NbPdAs$_{2}$ (space group Pnma) / DFT-r2SCAN / colour CIELAB (L*) 75 / colour CIELAB (a*) 1 / colour CIELAB (b*) 1 / colour CIELAB (C*) 1
LaPdAs2 (space group Cmcm) / DFT-r2SCAN / colour CIELAB (L*) 75 / colour CIELAB (a*) 0.00 / colour CIELAB (b*) 4 / colour CIELAB (C*) 4